According to HSE06 hybrid DFT, tetragonal Hf2Au2In intermetallic (P4_2/mnm) has a density of states within about 0.4 eV of the Fermi level of 0.420 states/eV per atom.
According to r2SCAN meta-GGA, the (010) surface of Ta3Nb2VC6 (C2/m) (9.3 Å film) has a density of states within about 0.2 eV of the Fermi level of 0.378 states/eV per atom.
According to DFT (PBEsol), the (110) surface of tetragonal TiAgAl2 intermetallic (P4mm) (6.3 Å thick film) has a work function of 4.2 eV.
At the HSE06 hybrid DFT level, tetragonal Mg2SeTe (I-42d) shows an elastic constant C44 of 22.28 GPa, a Poisson's ratio (Hill average) of 0.339, a longitudinal speed of sound in a polycrystal of 4.228 km/s, a transverse speed of sound in a polycrystal of 2.086 km/s and an elastic Debye temperature of 225.1 K.
At the r2SCAN meta-GGA level, Sn substituting for Al in zinc-blende AlAs (F-43m) (12.5% Sn) (remark: doubtful) shows a net spin moment of the cell of 0.306 μB and a largest spin moment on one atom of 0.037 μB.
At the DFT (PBEsol) level, a calcium atom occupying a gallium lattice site in rock salt GaN (substitution level 1/16) shows a substitution energy of -0.5 eV.
According to r2SCAN+SOC, a neutral tellurium-site vacancy (site 4 of 4) in orthorhombic cadmium zinc telluride (Cd3ZnTe4) (Pmc2_1) (32-atom supercell, elemental reference states) (remark: doubtful: it includes the strain energy of another functional's geometry) has a formation energy of 3.0 eV.
At the vdW-DF2 level, Ag3CuIn (Pnma) shows a density of states within about 0.4 eV of the Fermi level of 0.269 states/eV per atom.